Compound & Symmetry & System & Method & Result \\
\hline
laurionite-type Sr(OH)I (1 0 1) & - & - & r²SCAN & ionization potential 5.63 eV \\
maleevite (BaSi2B2O8) & - & - & HSE06 & theoretical band gap 7.53 eV \\
TiP-type ZrAs (10-10) & - & - & r²SCAN & r²SCAN ΔE_ads(H) -0.87 eV \\
SnAs3 (0001) & R-3m & - & RPBE & adsorption energy of atomic hydrogen at the GGA-RPBE level 0.493 eV; adsorption energy of CO calculated with the RPBE functional -0.01 eV; RPBE ΔΔE_ads (H − CO) 0.50 eV \\
InGeTe3 & P-31m & - & r2SCAN+rVV10 & E_exf per unit area 16.9 meV/Å²; isolated-layer ionization energy IE (work function if metallic) 5.539 eV; 2D magnetization M2D of a freestanding layer 0 μB per nm²; theoretical monolayer Eg,dir − Eg 0.00 eV; theoretical Eg(monolayer) − Eg(bulk) 0.59 eV \\
La2HgSb4 (1 1 3) & P-4m2 & - & r2SCAN+rVV10 & surface energy σ 0.80 J/m2 \\
MgHf3N4 (1 0 0) & Pm-3m & slab: large & r²SCAN & adsorption energy of NH3 calculated with the r²SCAN functional -0.97 eV \\
Bi2AsS2 & C2/m & - & r2SCAN+rVV10 & crystallographic density Dx 7.19 g cm⁻³; formation energy ΔEcp relative to the most competing phases 15 meV/atom; atomization energy per atom 3.16 eV/atom \\
ordered Mg0.2Cd0.8S & I-4 & neutral Cd monovacancy, Cd-rich conditions & r2SCAN+rVV10 & E_f 4.42 eV \\
Cu3Mo2O8(OH)2 & P-1 & - & r2SCAN+U & theoretical band gap 2.20 eV \\
ordered Hf0.5Zr2.5C2 & C2/m & compare: mixture & LDA & LDA equilibrium volume 14.80 Å³/atom; E_f (LDA) -0.776 eV/atom \\
Ba7CuRu16O48 & Cm & - & r2SCAN+U & K0 85 GPa \\